Calculations on InGaPSb (P3m1) (biaxial ε∥ = +2.4%, (0001) plane) with PBE+D3(BJ) yield a strain energy Es of 11.45 meV atom⁻¹ and an average in-plane stress (tensile positive) of 2.886 GPa.
With MACE-MPA-0+D3(BJ) (machine-learned potential), we obtain for HfPtS2Se2 (P3m1) (uniaxially strained by +1% along [1-100]) a strain energy Es of 0.734 meV atom⁻¹ and a stress along the uniaxial loading direction (positive for tension) of 1.095 GPa.
Calculations on ZnHgS2 (P-4m2) (uniaxially strained by +0.75% along [100]) with Stillinger-Weber (force field) yield a strain energy Es of 0.332 meV atom⁻¹ and a stress along the uniaxial loading direction (positive for tension) of 0.638 GPa.
Calculations on Sn8C7Ge (P3m1) (biaxially strained by +1.6% in the (0001) plane, cell otherwise fixed) with rev-vdW-DF2 (remark: doubtful) yield a strain energy Es of 6.877 meV atom⁻¹.
Calculations on CuPt-ordered GaAlAs2 (biaxial ε∥ = +1%, (0001) plane) with PBE+D3(BJ) yield a strain energy Es of 2.202 meV atom⁻¹ and an average in-plane stress (tensile positive) of 1.516 GPa.
With PBEsol, we obtain for In4O4SSe (Pmmm) (biaxial ε∥ = +1%, (001) plane) a strain energy Es of 1.953 meV atom⁻¹ and an average in-plane stress (tensile positive) of 1.944 GPa.
Calculations on KLaPdO3 (C2/m) (biaxial ε∥ = -1.6%, (010) plane) with PBE yield a strain energy Es of 4.250 meV atom⁻¹ and an average in-plane stress (tensile positive) of -2.453 GPa.
With MACE-MPA-0 (machine-learned potential), we obtain for Zr2Rh2BiSb (R3m) (+1.5% [0001] uniaxial strain, lateral dimensions fixed) a strain energy Es of 3.343 meV atom⁻¹ and a stress along the uniaxial loading direction (positive for tension) of 3.254 GPa.